Computed values

C54-TiSi2(311) contact on Si(111) with Al_Si at the interface, 1.3×10¹⁴/cm² | r2SCAN meta-GGA (remark: an idealized interface; this method failed its lab check) | electron barrier height: 0.40 eV | SBH for holes: 0.38 eV
InAs–Al0.8125Ga0.1875As0.125Sb0.875 heterointerface on InP0.6875Sb0.3125(001) | HSE06 + SOC | Ec(Al0.8125Ga0.1875As0.125Sb0.875) - Ec(InAs): 1.372 eV | Ev(InAs) - Ev(Al0.8125Ga0.1875As0.125Sb0.875): -0.216 eV | calculated band gap of InAs: 0.300 eV | calculated band gap of Al0.8125Ga0.1875As0.125Sb0.875: 1.455 eV
KNbO3–Ba0.5Sr0.5Zr0.25Ti0.75O3 heterointerface on K0.5Ag0.5NbO3(001) | a dielectric-dependent hybrid + SOC (remark: this method failed a lab check: barrier for electrons) | Ec(Ba0.5Sr0.5Zr0.25Ti0.75O3) - Ec(KNbO3): 0.699 eV
I4/mcm Ta2B(001) on Fm-3m CrN(100) | r2SCAN+rVV10 (remark: this method failed a lab check: work of separation) | separation work: 4.27 J m⁻²